Within r2SCANh, rhombohedral GaAl3P2Sb2 in R3m is found to have a mean atomic volume of 24.6 Å^3/atom.
Within DFT (PBEsol), MgHgO2 in Pmmn is found to have a mean atomic volume of 12.2 Å^3/atom.
Au2In3Sn in P-4m2 was studied in DFT (PBEsol), where its mean atomic volume equals 23.7 Å^3/atom.
Within BEEF-vdW, CrNiAuPd in Pmmm is found to have a mean atomic volume of 15.0 Å^3/atom.